DFT results

crystal  space group  functional  atomic volume [Å³ per atom]
tetragonal Sc4Ti2N  I4/mmm  r2SCAN meta-GGA  20.8